Computed values

Compound  System  Method  Remark  Isotropic ²⁹Si hyperfine coupling a [MHz]  Axial ²⁹Si hyperfine coupling b (A∥ = a + 2b) [MHz]
4H-SiC  defect pair of a C antisite on the Si site and a vacancy on the Si sublattice, 4H polytype, charge -1, spin 3/2, on the hexagonal site of Si and the quasi-cubic site of Si, about Cs symmetry, nucleus: Si with 4 C at 1.84 to 1.93 Å, 3.52 Å from the atom with the most spin, mean of 2 alike  PBEsol on HSE06 geometries  the isotropic part lacks core polarization  6.46  -0.33
c-Si  defect pair of a substitutional Au impurity and a substitutional B impurity, charge 0, spin 1, about C1 symmetry, nucleus: Si with 4 Si at 2.35 to 2.39 Å, 3.6 Å from the atom with the most spin  r2SCAN on HSE06 geometries  the ground state is unsure; the isotropic part lacks core polarization  -20.3  -3.16